Calculated properties

Crystal	Method	Height of P above the clean surface's top atoms [Å]	Displacement of P from the lattice site [Å]	Distance from P to the nearest Rh [Å]	Bader charge of P [e]	Largest displacement of a host atom [Å]
P-doped Rh(111) (one substitutional dopant, site 2.2 Å below the surface)	rev-vdW-DF2	-1.87	0.35	2.39	0.14	0.09